{"compound": "Li6Sn4O11", "space_group": "P-1", "method": "DFT (r2SCAN)", "convex hull distance ΔE_hull [meV per atom]": 41, "atomization energy per atom [eV atom⁻¹]": 4.55, "density [g/cm3]": 5.11, "SOC-corrected formation energy [eV atom⁻¹]": -1.988}
{"compound": "CrPd4PtP", "space_group": "P4/mmm", "method": "DFT (r2SCAN)", "main component V_zz of the EFG tensor at Cr [×10²¹ V/m²]": -1.13, "η of the EFG at Cr": 0.00, "size of the Cr NMR quadrupolar coupling C_Q [MHz]": 4.10, "highest Cr NQR frequency [MHz]": 2.05, "main component V_zz of the EFG tensor at P [×10²¹ V/m²]": 1.28, "η of the EFG at P": 0.00}
{"compound": "C14H11FN2OS", "space_group": "P-1", "method": "r²SCAN+rVV10", "size of the S NMR quadrupolar coupling C_Q [MHz]": 33.7, "highest S NQR frequency [MHz]": 18.9, "main component V_zz of the EFG tensor at F [×10²¹ V/m²]": 27.4, "η of the EFG at F": 0.18}
{"compound": "Ba3InZr2O9", "space_group": "P-3m1", "method": "DFT (r2SCAN)", "E_f [eV atom⁻¹]": -3.07}